Ge in place of one Mo atom 1.5 Å below the Si-terminated Mo3Si(110) surface, Ge relaxes off the site | r²SCAN+rVV10 on rescaled rev-vdW-DF2 geometries (remark: the same calculation in rev-vdW-DF2 missed its lab check on pure metals) | ΔE_sub (Ge from Ge(s), Mo to Mo(s)) 0.78 eV | segregation energy E_seg with respect to the same type of site at a depth of 4.1 Å (negative if this site is favoured) -1.04 eV
Ni in place of one Si atom 0.6 Å below the Co/Si-terminated CoSi(100) surface | r²SCAN+rVV10 on rescaled rev-vdW-DF2 geometries (remark: the same calculation in rev-vdW-DF2 missed its lab check on pure metals; the slab may have a lower magnetic state; the clean slab may be magnetic) | substitution energy relative to bulk Si and ferromagnetic bulk Ni 1.75 eV
Cl in place of one Al atom 2.1 Å below the Al/Ni-terminated NiAl(110) surface | r²SCAN+rVV10 on rescaled rev-vdW-DF2 geometries (remark: the same calculation in rev-vdW-DF2 missed its lab check on pure metals) | substitution energy of Cl for Al (Cl referenced to gas-phase HCl minus ½ H2, Al to solid Al) 4.69 eV | segregation energy E_seg with respect to the same type of site at a depth of 4.2 Å (negative if this site is favoured) -0.23 eV
one P atom replacing one Si atom 0.4 Å under the Si-terminated (10-12) face of NbSi2 | BEEF-vdW on rescaled rev-vdW-DF2 geometries (remark: the same calculation in rev-vdW-DF2 missed its lab check on pure metals) | E_subst for P replacing Si, with μ(P) = E(PH3, gas) − (3/2)E(H2, gas) and μ(Si) = E(solid Si) per atom -1.06 eV | segregation energy E_seg with respect to the same type of site at a depth of 4.1 Å (negative if this site is favoured) -0.72 eV
one W atom replacing one Sc atom 2.6 Å under the Sc-terminated (010) face of ScSi, axes c < a < b | BEEF-vdW on rescaled rev-vdW-DF2 geometries (remark: the same calculation in rev-vdW-DF2 missed its lab check on pure metals; run without spin, though it may be magnetic) | ΔE_sub (W from W(s), Sc to Sc(s)) 2.08 eV
hafnium replacing one host atom in the outermost plane of the copper (111) surface | RPBE on rescaled rev-vdW-DF2 geometries (remark: the same calculation in rev-vdW-DF2 missed its lab check on pure metals) | ΔE_sub (Hf from Hf(s), Cu to Cu(s)) 0.39 eV | segregation energy E_seg with respect to the same type of site at a depth of 4.1 Å (negative if this site is favoured) 0.12 eV
substitutional Sb at a lattice site 0.8 Å below the stepped Ru(10-15) surface | r²SCAN+rVV10 on rescaled rev-vdW-DF2 geometries (remark: the same calculation in rev-vdW-DF2 missed its lab check on pure metals) | E_subst for Sb replacing Ru, with μ(Sb) = E(SbH3, gas) − (3/2)E(H2, gas) and μ(Ru) = E(solid Ru) per atom -2.98 eV | segregation energy E_seg with respect to the same type of site at a depth of 3.9 Å (negative if this site is favoured) -2.38 eV
single Ta dopant replacing a host atom 1.8 Å under the Ir(100) surface | r²SCAN+rVV10 on rescaled rev-vdW-DF2 geometries (remark: the same calculation in rev-vdW-DF2 missed its lab check on pure metals; the real surface reconstructs, unlike this one) | ΔE_sub (Ta from Ta(s), Ir to Ir(s)) -2.61 eV | segregation energy E_seg with respect to the same type of site at a depth of 3.8 Å (negative if this site is favoured) -0.56 eV
Pd in place of one Ni atom 0.5 Å below the Ni/Si-terminated NiSi(111) surface, axes b < a < c | rev-vdW-DF2 (remark: this method missed its lab check on pure metals) | substitution energy ΔE_sub (Pd source: solid Pd, Ni sink: bulk ferromagnetic Ni) -0.17 eV | segregation energy E_seg with respect to the same type of site at a depth of 4.0 Å (negative if this site is favoured) -0.39 eV
Al substituting for one Ti atom at a depth of 3.8 Å in Si/Ti-terminated Ti5Si3(0001) | BEEF-vdW on rescaled rev-vdW-DF2 geometries (remark: the same calculation in rev-vdW-DF2 missed its lab check on pure metals; not fully relaxed) | ΔE_sub (Al from Al(s), Ti to Ti(s)) 1.02 eV
Ir substituting for Ti in amorphous TiB2, avg. over sites | PBEsol on r²SCAN geometries (remark: not checked against measurements; a learned potential made the glass) | substitution energy relative to bulk Ir and bulk Ti 1.35 eV
single Ni dopant replacing a host atom 1.8 Å under the Rh(100) surface | r²SCAN+rVV10 on rescaled rev-vdW-DF2 geometries (remark: the same calculation in rev-vdW-DF2 missed its lab check on pure metals) | substitution energy relative to bulk Rh and ferromagnetic bulk Ni 0.23 eV | segregation energy E_seg with respect to the same type of site at a depth of 3.7 Å (negative if this site is favoured) -0.09 eV
single P dopant replacing a host atom 4.5 Å under the Ti(0001) surface | r²SCAN+rVV10 on rescaled rev-vdW-DF2 geometries (remark: the same calculation in rev-vdW-DF2 missed its lab check on pure metals; magnetic, but relaxed without spin) | E_subst for P replacing Ti, with μ(P) = E(PH3, gas) − (3/2)E(H2, gas) and μ(Ti) = E(solid Ti) per atom -2.30 eV
Al in place of one Ni atom in the top plane of the Ni-terminated δ-Ni2Si(100) surface, axes b < a < c | RPBE on rescaled rev-vdW-DF2 geometries (remark: the same calculation in rev-vdW-DF2 missed its lab check on pure metals; the clean slab may be magnetic) | substitution energy ΔE_sub (Al source: solid Al, Ni sink: bulk ferromagnetic Ni) -0.15 eV
Ag substituting for Ta in amorphous Ru37Ta37N26, avg. over sites | r2SCAN (remark: not checked against measurements; a learned potential made the glass; only 2 sites gave a value) | substitution energy relative to bulk Ag and bulk Ta 3.04 eV
Si-terminated NiSi2(111) with one Ni atom 3.8 Å below the surface replaced by As | BEEF-vdW on rescaled rev-vdW-DF2 geometries (remark: the same calculation in rev-vdW-DF2 missed its lab check on pure metals) | reaction energy for substituting As for Ni, consuming AsH3(g) and releasing 3/2 H2(g) and ferromagnetic Ni(s) 3.39 eV
Ta-substituted C54-TiSi2(111) (Si-terminated, one Si → Ta, site depth 0.6 Å), lattice constants ordered a < b < c | rev-vdW-DF2 (remark: this method missed its lab check on pure metals; the clean surface is partly reconstructed) | ΔE_sub (Ta from Ta(s), Si to Si(s)) 2.25 eV | segregation energy E_seg with respect to the same type of site at a depth of 4.4 Å (negative if this site is favoured) 0.71 eV
As filling a single Rh vacancy 3.3 Å beneath the MnP-type RhSi(011) surface with Si termination, cell edges b₀ < a₀ < c₀ | BEEF-vdW on rescaled rev-vdW-DF2 geometries (remark: the same calculation in rev-vdW-DF2 missed its lab check on pure metals; a whole plane shifted sideways, so it may depend on the slab's size) | E_subst for As replacing Rh, with μ(As) = E(AsH3, gas) − (3/2)E(H2, gas) and μ(Rh) = E(solid Rh) per atom 2.43 eV
C_Co defect 3.8 Å beneath the Co/Si-terminated (110) surface of CoSi2 | RPBE on rescaled rev-vdW-DF2 geometries (remark: the same calculation in rev-vdW-DF2 missed its lab check on pure metals) | substitution energy with C referenced to gas-phase CH4 minus 2 H2 and Co to ferromagnetic bulk Co 4.54 eV
Al-terminated Al3Ti(110) with one Ti atom 4.0 Å below the surface replaced by Sn, Sn moves off-site on relaxation | rev-vdW-DF2 (remark: this method missed its lab check on pure metals) | impurity formation energy E_form for Sn in place of Ti, relative to the elemental solids α-Sn and Ti 2.23 eV
Hf_Mo in MoSi2(10-11) (hexagonal, Si termination, site depth 1.7 Å) | r²SCAN+rVV10 on rescaled rev-vdW-DF2 geometries (remark: the same calculation in rev-vdW-DF2 missed its lab check on pure metals) | ΔE_sub (Hf from Hf(s), Mo to Mo(s)) -0.36 eV | segregation energy E_seg with respect to the same type of site at a depth of 4.6 Å (negative if this site is favoured) -0.64 eV
F in place of one Al atom 2.1 Å below the Al/Co-terminated CoAl(110) surface, F relaxes off the site | BEEF-vdW on rescaled rev-vdW-DF2 geometries (remark: the same calculation in rev-vdW-DF2 missed its lab check on pure metals; magnetic, but relaxed without spin) | substitution energy of F for Al (F referenced to gas-phase HF minus ½ H2, Al to solid Al) 4.89 eV | segregation energy E_seg with respect to the same type of site at a depth of 4.1 Å (negative if this site is favoured) -0.47 eV
ferromagnetic Ni(111) slab with one I-for-Ni substitution 2.0 Å below the surface | r²SCAN+rVV10 on rescaled rev-vdW-DF2 geometries (remark: the same calculation in rev-vdW-DF2 missed its lab check on pure metals) | ΔE_sub for μ(I) = E(HI gas) − ½ E(H2 gas) and μ(Ni) = E(FM solid Ni) 2.84 eV | segregation energy E_seg with respect to the same type of site at a depth of 4.0 Å (negative if this site is favoured) 0.16 eV
Ge substituting for W in amorphous W2N, avg. over sites | r2SCAN (remark: not checked against measurements; a learned potential made the glass) | substitution energy relative to bulk Ge and bulk W 0.07 eV